r2SCAN + spin-orbit coupling predicts that TiTaNi14 (P4/mmm) has a magnetic anisotropy constant of 0.0072 MJ/m³ and a magnetic anisotropy energy of 0.0020 meV per magnetic atom.
r2SCAN with HSE06 band edges predicts that the strontium self-interstitial in O8P2SrZr (P-1) (remark: further charges may be stable) has a transition level above valence band (+1/0) of 5.22 eV and a transition level below conduction band (+1/0) of 0.87 eV.
r2SCAN+U+rVV10 predicts that Cl14Co3K6 (P1) has a mean electron mass of 45.00 m_e.
r²SCAN predicts that La2NiAuZn (P21/m) has a quadrupole coupling size (Au) of 287 MHz and a highest NQR line (Au) of 147 MHz.
r²SCAN gives AuNTi2V (P4/mmm) (remark: With all its spins parallel, the crystal lies 97 meV per spin above this order in r2SCAN, which is far more than in the model. So its spins don't follow the model, and none of these values can be relied on) a Neel temperature of 439 K, a mean field temperature of 625 K, a Curie Weiss temperature of 440 K, a magnon bandwidth of 161 meV, a fastest magnon speed of 19 km/s and a slowest magnon speed of 14 km/s.
r²SCAN gives BeH6IrK (P312) a quadrupole coupling size (Ir) of 290 MHz and a highest NQR line (Ir) of 145 MHz.
r2SCAN+rVV10 with HSE06 band edges predicts that R-3m Bi2Te3(0001) covered by R-3c Cr2O3(0001) has a valence offset (film less substrate) of -1.23 eV and a conduction offset (film less substrate) of 3.22 eV.
r2SCAN with HSE06 band edges gives a manganese-on-gallium substitution in Ag2Ga2SSe3 (C2) (at the chemical potential limit most favorable to the defect) (remark: further charges may be stable) a formation energy with Fermi level at valence band top (charge -1) of 1.20 eV.
r²SCAN predicts that Pb4FeSb6S14 (P21/c) has a mean Bader basin volume (Pb) of 24.3 Å³, a mean Bader basin volume (Fe) of 11.8 Å³, a mean Bader basin volume (Sb) of 23.0 Å³ and a mean Bader basin volume (S) of 27.0 Å³.
r2SCAN + spin-orbit coupling predicts that CuRh (R-3m) has an orbital moments (spins along c, Rh) of 0.019 μB and an orbital moments (spins along a, Rh) of 0.051 μB.
r2SCAN with HSE06 band edges gives the strontium self-interstitial in PbFCl-type strontium fluorochloride (at the chemical potential limit most favorable to the defect) (remark: further charges may be stable) a formation energy with Fermi level at valence band top (charge +1) of -0.08 eV.
HSE06 predicts that C2CsHgO6 (C2/c) has a computed least direct gap of 0.48 eV and a computed band gap with spin-orbit coupling of 0.49 eV.
r2SCAN with HSE06 band edges predicts that the hafnium vacancy in Ba3Hf2O7 (I4/mmm) (at the chemical potential limit most favorable to the defect) has a formation energy with Fermi level in mid gap of 1.46 eV.
r²SCAN predicts that Sr3Ir4Sn13 (Pm-3n) has a field gradient Vzz (Ir) of 5.99 ×10²¹ V/m² and a field gradient's asymmetry (Ir) of 0.00.
r2SCAN + spin-orbit coupling gives InLaMnSe3 (Cmcm) an orbital moments (spins along [0.08 1 0], Mn) of 0.020 μB and an orbital moments (spins along [1 −0.01 0], Mn) of 0.018 μB.
r²SCAN gives Ni3Rh2Ir2 (C2/m) a field gradient Vzz (Ir) of -3.81 ×10²¹ V/m², a field gradient's asymmetry (Ir) of 0.33, a quadrupole coupling size (Ir) of 75.2 MHz and a highest NQR line (Ir) of 38.3 MHz.
r²SCAN predicts that RbCoUS3 (Cmcm) has a band centre from the Fermi level (filled shells, U 5f) of -1.01 eV, an electrons per atom (filled shells, S 3p) of 4.7 and a band centre from the Fermi level (filled shells, S 3p) of -3.84 eV.
r²SCAN gives the a-Nb0.8Y0.2O2.3/single-layer WSe2 interface (remark: a learned potential made the glass; this method failed its lab check) an insulator density of 4.022 g/cm³ and an insulator's optical permittivity of 3.950.
HSE06 gives the germanium self-interstitial in magnesium germanium nitride (MgGeN2) (Cm) (remark: further charges may be stable) a transition level above valence band (+4/+2) of 0.94 eV, a transition level below conduction band (+4/+2) of 1.82 eV, a transition level above valence band (+2/0) of 1.97 eV and a transition level below conduction band (+2/0) of 0.79 eV.
r2SCAN+rVV10 predicts that BaMnC (P4/nmm) has a mean Bader charge (Ba) of 0.74 e, a mean Bader charge (Mn) of 0.85 e and a mean Bader charge (C) of -1.59 e.
r2SCAN+rVV10 with HSE06 band edges predicts that monolayer Bi2Te3 on V(100) (remark: the sheet didn't stay whole; this method failed a lab check: a barrier's change between two contacts, against spectra) has an electron barrier of -0.634 eV and a hole barrier of 1.072 eV.
r²SCAN predicts that Sc3Au2Ga3 (P-62m) has a field gradient Vzz (Au) of 10.3 ×10²¹ V/m² and a field gradient's asymmetry (Au) of 0.00.
r²SCAN gives Na3Tl3IrO8 (R-3m) a field gradient Vzz (Ir) of 17.8 ×10²¹ V/m², a field gradient's asymmetry (Ir) of 0.00, a quadrupole coupling size (Ir) of 352 MHz and a highest NQR line (Ir) of 176 MHz.
r2SCAN + spin-orbit coupling predicts that Br9CaMn2Rb3 (P-3m1) has an orbital moments (spins along c, Mn) of 0.013 μB and an orbital moments (spins along a, Mn) of 0.013 μB.